compound, symmetry, system, method, remark, result
Co2Fe3, No. 12, -2.4% biaxial strain in the (001) plane, r2SCAN meta-GGA, -, largest Fe–ligand distance in the first coordination shell 2.500 Å; out-of-plane strain ε⊥ for the (001) orientation 1.720 %
Ga2AlAs3, No. 156, -, r2SCAN meta-GGA, -, average volume per atom 23 A^3/atom
cubic boron monoarsenide, -, +1% biaxial strain in the (110) plane, GFN1-xTB (tight binding), -, lowest zone-centre optic mode frequency (negative when imaginary) 681.1 cm^-1
Ru4NiPt3P4, P-43m, -, r2SCAN meta-GGA, -, volumetric mass density 11.55 g/cm3; mean nearest-neighbour distance 2.373 Å; lattice parameter a 5.524 Å; average distance from the Pt site to its 4 nearest neighbors 2.412 Å
Hf2TiMnAl3, P6mm, -1% uniaxial strain along [11-20], MACE-MPA-0 (machine-learned potential), -, average volume per atom 17 A^3/atom
AgInGeO4, No. 82, -, HSE06 hybrid DFT, -, computed band gap 2.3 eV
VZr3Ti2N6, No. 164, -, GGA-PBEsol, -, B0 280 GPa
InAlS2, No. 9, on the lattice of InAlSe2, HSE06 hybrid DFT, -, computed band gap 2.2 eV
CuO, P42/mmc, -, BLYP, -, "electronic DOS in a window of about ±0.2 eV centered on the Fermi energy 0.553 states/eV per atom; mean Fermi speed 2.945 10⁵ m/s; isotropically averaged Drude plasma energy 3.493 eV; in-plane Drude plasma frequency 2.922 eV; bare c-axis plasma frequency ωp,c 4.420 eV; mean ρ0 × λ over crystal directions 13.17 10⁻¹⁶ Ω m²"
CsMgBeBr5, No. 1, on the lattice of CsMgBeCl5, r2SCAN meta-GGA, without LO-TO splitting, maximum zone-center phonon frequency (no LO-TO splitting) 560 cm^-1
BaSrIn2N2, Imma, -, PET-OMAD-S (machine-learned potential), -, G_Hill 30.92 GPa; Hill-averaged Young's modulus 78.11 GPa; highest zone-center phonon frequency of the computed cell 574.7 cm^-1; mixing energy relative to SrInN and BaInN in the P4/nmm structure 18.56 meV/atom; ν_VRH 0.263; longitudinal sound velocity vl (polycrystalline) 3.968 km/s
AuHg2GaTe4, No. 121, -, WC, -, formation energy per atom -0.1 eV per atom